Calculations on an O atom (bonded to 1 In, 1 Ga and 1 Zn; 2.40 Å from the defect) at an O vacancy holding one H (charge -1; as H on metal; the missing O was bonded to 3 In and 1 Ga; nearest metals Ga at 2.0 Å, In at 2.2 Å, In at 2.3 Å, In at 2.7 Å and In at 3.0 Å) in InGaZnO4 in a low-density amorphous state at 5.53 g/cm³ with HSE06 on r²SCAN geometries (remark: such values missed their lab check; a learned potential made the glass; metals trap two of the electrons, and in HSE06 such forms are almost never as stable as charge +1) yield an oxygen-17 quadrupolar coupling C_Q of 3.96 MHz.

Calculations on an isolated slab with 4 metal-atom layers built from bulk ferroelectric Pca21 HfO2 in the (011) orientation (P along c, adsorption of 1 OH⁻ on the P+ surface and 1 H⁺ on the P− surface per 37 Å²) with one-shot HSE06 on r²SCAN+rVV10 orbitals and geometries (remark: not checked against measurements; sensitive to the arrangement of H; the k-mesh can miss a band edge) yield a depth of the bulk conduction band minimum below the vacuum level of the positive polar face of 1.84 eV and an E_ea relative to the bulk conduction-band edge (negatively polarised face) of 0.68 eV.

With rev-vdW-DF2, we obtain for substitutional B at a site 4.4 Å below the Mo(110) surface a vertical offset of B above the highest atoms of the clean substrate of -4.86 Å, a B displacement from the ideal lattice site of 0.62 Å, a closest boron–molybdenum contact distance of 2.37 Å, a Bader charge on B of -0.66 e and a largest atomic displacement in the host lattice of 0.09 Å.

Calculations on the band of the bend of OH bonded to two Al (the 3rd highest in wavenumber of 3 such; 2 modes per cell) at the reacting site before the step O-H* + O-HfCl3* → (O)2HfCl2* + HCl (earlier: HfCl4 binds at O-H and loses Cl as HCl) on hydroxylated α-Al2O3(0001), with 15.3 bridging OH per nm² (1.4 nm² cell) with PBEsol (remark: not checked against measurements; less sure, as it couples to atoms that were held) yield an integrated IR absorption intensity per cell, polarised along the surface normal of 1.9 km/mol.

With RPBE//r²SCAN+rVV10, we obtain for the reaction Zr* + 4 F* + 4 HI(g) → Zr vacancy + ZrI4(g) + 4 HF(g) at a top Zr atom (originally bonded to 6 F) on β-ZrF4(100) (1.54 nm² cell) (remark: r2SCAN+rVV10 missed its lab check on which materials etch) an overall reaction energy, normalized per atom removed of 2.05 eV.

With r²SCAN, we obtain for an In atom (neighbours O at 2.08, 2.12, 2.15, 2.22 and 2.23 Å; nearest metal Ga at 3.13 Å; 4.61 Å from the defect) at an O vacancy (charge +1; the missing O was bonded to 1 Ga and 2 Zn; nearest metals Ga at 1.7 Å, Zn at 2.0 Å, Zn at 2.1 Å, Zn at 3.0 Å and Ga at 3.5 Å) in amorphous InGaZnO_x (In/Ga/Zn molar ratio 2/1/3) (remark: a learned potential made the glass; this form is never the stable one in HSE06) a N_s↑ − N_s↓ in the atom's PAW sphere of 0.003 electrons, an on-site p spin magnetisation within the PAW radius of 0.001 electrons and a n_d↑ − n_d↓ in the atom's PAW sphere of 0.001 electrons.

With DD-r²SCAN, we obtain for interstitial Zr in diamond cubic Si (space group Fd-3m) (net spin 3 μB at charge +1 and 2 μB at charge 0) (remark: the spin is unsure) a mass-weighted atomic displacement between the relaxed +1 and 0 charge states of 0.76 amu^½ Å and a maximum atomic displacement between charge states +1 and 0 of 0.04 Å.

Calculations on gaseous MoCp2F2 (name: bis(cyclopentadienyl)difluoromolybdenum) with ωB97X-D3(BJ) yield a zero-point energy of 4.818 eV.

With PBE0-D3(BJ)//ωB97X-D3(BJ), we obtain for the gas-phase ion-pair formation e⁻ + GeMe3(NCO) → GeMe3⁺ + NCO⁻ + e⁻ (remark: not checked against measurements) a thermodynamic energy threshold E_thr at 0 K of 7.33 eV.

Calculations on the gas-phase reaction [ZnMe(NEt2)]2 → 2 ZnMe(NEt2) with PBE0-D3(BJ) (remark: not checked against measurements) yield a dissociation enthalpy at 298 K of 114.1 kJ/mol and a reaction entropy at 298 K and 1 bar of 192 J/(mol K).

With scalar-relativistic Hartree-Fock, we obtain for an isolated O⁰–K⁰ atom pair (lowest-energy electronic solution found, vs. two non-interacting atoms) (remark: not checked against measurements) a two-body interaction energy at 1.4 Å separation of 6.335 eV, a two-body interaction energy at 1.5 Å separation of 4.142 eV, a two-body interaction energy at 1.6 Å separation of 2.383 eV and a two-body interaction energy at 1.8 Å separation of 0.176 eV.

With binary-encounter-Bethe (BEB) theory on Hartree-Fock orbitals with an ωB97M-V threshold, we obtain for gaseous VI4 (name: vanadium tetraiodide) (remark: not checked against measurements; its ionization threshold is unsure; Hartree-Fock's electronic state may differ from DFT's) a σ_ion (total, electron impact, 10 eV) of 0.406 Å², a σ_ion (total, electron impact, 12 eV) of 2.08 Å², a σ_ion (total, electron impact, 15 eV) of 6.61 Å², a σ_ion (total, electron impact, 20 eV) of 12.6 Å², a σ_ion (total, electron impact, 30 eV) of 19.1 Å² and a σ_ion (total, electron impact, 50 eV) of 22.8 Å².

Calculations on gaseous SOF2⁻ (doublet, anion of: thionyl fluoride) with ωB97X-D3(BJ) yield a harm. freq. (mode 1/6, ascending) of 195 1/cm, a harm. freq. (mode 2/6, ascending) of 272 1/cm, a harm. freq. (mode 3/6, ascending) of 357 1/cm, a harm. freq. (mode 4/6, ascending) of 409 1/cm, a harm. freq. (mode 5/6, ascending) of 473 1/cm and a harm. freq. (mode 6/6, ascending) of 1185 1/cm.

Calculations on dissociative electron attachment to gas-phase TiCl3(NH3) yielding TiCl2(NH3)⁻ + Cl with r²SCAN-D4//ωB97X-D3(BJ) (remark: not checked against measurements; a ground state's spin is unsure) yield a thermodynamic energy threshold E_thr at 0 K of 4.10 eV.

Calculations on face-centered cubic Rh(111) with randomly deposited, annealed O at an areal density of 14.0 atoms/nm² (mean value from 2 model surfaces, 100 Å² per periodic surface cell) with PBEsol + Boltzmann transport (remark: the same calculation in r2SCAN missed its lab check; some of the deposited atoms didn't stay) yield a diffuse scattering fraction 1 - p (0 for specular scattering) of 0.892 and a surface-scattering contribution to the resistivity–thickness product per surface, thick-film limit of 4.66 μΩ cm nm.

Calculations on *Al(C2H5)2F → *Al(C2H5)2 + *F on the Al/Co-terminated CoAl(110) facet with harmonic transition-state theory on rev-vdW-DF2 (remark: this method missed its lab check on barriers; further bonds break past the saddle) yield a log10(k_1/s⁻¹), forward step, T = 200 °C of 6.6, a log10(k_1/s⁻¹), forward step, T = 300 °C of 7.8, a log10(k_1/s⁻¹), forward step, T = 400 °C of 8.7, a log10(k_rev/s⁻¹) at 300 °C, per site at unit coverages of 12.5 and a log10 γ at 300 °C, γ = reaction probability per gas-surface collision of 0.0.

With transition-state theory on ωB97M-V//PBE0-D3(BJ), we obtain for the gas-phase reaction PH2(vinyl) → PH + C2H4 (remark: not checked against measurements; spin-contaminated; the products need a change of spin) a log10 of the high-pressure-limit rate constant in s⁻¹ at 200 °C of -11.3, a log10 of the high-pressure-limit rate constant in s⁻¹ at 300 °C of -7.0 and a log10 of the high-pressure-limit rate constant in s⁻¹ at 400 °C of -3.9.

With a collision-limit estimate on ωB97M(2)//PBE0-D3(BJ), we obtain for the gas-phase reaction GeCl3(OH) → GeCl3 + OH (remark: not checked against measurements) a log10(k∞,max/s⁻¹) at 200 °C of -28.2, a log10(k∞,max/s⁻¹) at 300 °C of -20.2 and a log10(k∞,max/s⁻¹) at 400 °C of -14.6.

Calculations on Pca2₁ ZrO2 with 3.12% Al on cation sites and 1.56% F on anion sites (stress-free, one SQS (Zr31AlO63F), homogeneous switching, polar layers become spacers and spacers become polar) with r²SCAN+rVV10 (remark: the band's highest image may be no saddle; another path to the same state is lower) yield a volume per cation at the transition state of 36.62 Å^3 and a calculated band gap (at the transition state) of 4.93 eV.

With PBEsol, we obtain for RuAl (CsCl prototype), Σ5 (310)[001] symmetric tilt GB, Ag on Al site (solute coverage of one atom per 0.84 nm²) (remark: not checked against measurements) a Rice-Wang strengthening energy per solute atom (positive = strengthening, negative = embrittling), solute in its most stable site on either fracture surface of 0.01 eV.

Calculations on the gas-phase ion-pair dissociation e⁻ + CH2(SiCl3)2 → SiCl3CHSiCl3⁺ (rearranged) + H⁻ + e⁻ (parent molecule: bis(trichlorosilyl)methane) with ωB97M-V//ωB97X-D3(BJ) (remark: not checked against measurements) yield a thermodynamic energy threshold E_thr at 0 K of 12.19 eV.

Calculations on the reaction Al(CH3)Cl* → AlCl* + CH3* on W(110) with rev-vdW-DF2 (remark: this method puts whole depositions too far uphill; a bond is so stretched that an adsorbate may be little more than its pieces) yield a ΔE_rxn (species adsorbed separately) of -0.26 eV.

Calculations on the reaction N-H* + MoCl5 → N-MoCl4* + HCl on α-cristobalite SiO2(101) with 4.9 NH2 per nm² (1.63 nm² cell) with HSE06-D3(BJ)//r²SCAN+rVV10 (remark: not checked against measurements; the adsorbed by-product has given its proton to another atom; the slab has a lower form; the surface is metastable, as it has a lower form) yield an E(adsorbed products) − E(separated reactants) of -1.55 eV and a desorption energy of the gaseous by-product of 0.87 eV.

With r²SCAN+rVV10//rev-vdW-DF2, we obtain for Ta(HBr)(NH)Br adsorbed on N-terminated ε-TaN(10-11) (remark: the same calculation in rev-vdW-DF2 missed its lab check) a formation energy w.r.t. Ta(s) + HBr(g) + NH3(g) + H2(g) of -4.08 eV.

With HSE06 (relaxed in HSE06), we obtain for H_i in a-In2O3 (180-atom cell, configuration 3) (remark: a learned potential made the glass; the activation energy is too high, to judge by measurements) an activation energy for long-range migration out of the deepest trap site, charge +1 of 1.41 eV.

Calculations on CHCCCHCHC adsorbed on Ir(211) precovered with 5.5 O per nm² (1.09 nm² cell) with rev-vdW-DF2 (remark: this method missed its lab check on clean surfaces) yield a formation energy with CH4(g) and H2(g) as reference states of 6.93 eV and a shift in adsorption energy vs. the clean surface (positive if weaker) of 1.26 eV.

Calculations on tricarbonyl(trimethylenemethane)ruthenium adsorbed on bare ruthenium(0001) (A = 1.01 nm² per cell) with r²SCAN+rVV10 (remark: the adsorbed molecule has a nearly broken bond) yield a Δμ_z of the cell on adsorption, with z along the outward normal and positive meaning positive end outward of 0.15 e Å, an adsorption-induced work function change of -0.31 eV, a ZPE correction to the adsorption energy of -0.21 eV and a harmonic ΔS of adsorption at 250 °C and 1 bar of -209 J/(mol K).

With LAK on r²SCAN geometries, we obtain for an H atom (neighbours Ga at 1.64 Å (which has 4 O), Ga at 1.83 Å (4 O); nearest O at 2.41 and 2.60 Å) at an O vacancy holding one H (charge 0; as H on metal; the missing O was bonded to 3 Ga; nearest metals Ga at 1.7 Å, Ga at 1.9 Å, Ga at 2.2 Å, In at 3.1 Å and Ga at 3.4 Å) in a-In-Ga-O (cation ratio In:Ga = 1:5) (remark: not checked against measurements; a learned potential made the glass; this form is never the stable one in HSE06) a ¹H isotropic hyperfine coupling constant of 11 MHz, a ¹H hyperfine interaction along the principal axis of weakest coupling of 9.2 MHz, a ¹H hyperfine coupling tensor principal component (intermediate in magnitude) of 10.0 MHz and a largest-magnitude eigenvalue of the ¹H hyperfine matrix of 13.8 MHz.

With B2GP-PLYP-D3(BJ)//ωB97X-D3(BJ), we obtain for the gas-phase dissociative electron attachment e⁻ + Mg(vinyl)Cl → Mg(vinyl)⁻ + Cl (remark: not checked against measurements) a thermodynamic energy threshold E_thr at 0 K of 3.92 eV.

Calculations on ScPdSn (space group P-62c) (r2SCAN structure) with LAK + Boltzmann transport with a constant relaxation time (remark: the same calculation in r2SCAN missed its lab check on Hall coefficients for a constant mean free path; a component's sign depends on the scattering that is assumed; so anisotropic that a polycrystal's value can lie far from the mean) yield an ordinary R_H (B ∥ a, B → 0, 295 K) of -4.64 ×10⁻¹⁰ m³/C, a R_H (ordinary, B → 0, B ∥ c, T = 295 K, negative if electron-like) of 8.91 ×10⁻¹⁰ m³/C and a low-field ordinary Hall constant at 295 K, averaged over field directions (positive if hole-like) of -0.124 ×10⁻¹⁰ m³/C.

With r²SCAN, we obtain for Mg on Ge's site in diamond-cubic Ge (space group Fd-3m) (at the measured lattice, charge -2) (remark: such values missed their lab check; one k-point can split like atoms by about 0.3 eV) an initial-state ΔE_B(Ge 2p) w.r.t. perfect crystal (avg. of 3 atoms at r = 2.5 Å from defect center, lower-valued of 2 site types at this r) of -1.29 eV, an initial-state Ge 2p core-level binding energy shift relative to the pristine crystal for an atom 2.5 Å from the defect center (higher value of 2 inequivalent site types at that distance) of -1.23 eV and a Ge 2p binding-energy shift from the defect-free crystal in the initial-state approximation (average of 12 atoms 4.0 Å from the defect center) of -0.48 eV.

With ωB97M-V//r²SCAN+rVV10, we obtain for EtI adsorbed on amorphous Si3N4 with 4.3 NH2 and 4.3 NH per nm² (coverage 0.86 per nm², intact) (remark: not checked against measurements; one small patch, and a learned potential made the glass; the surface is metastable, as it has a lower form) an E_slab+ads − E_slab − E_ads,free of -0.60 eV.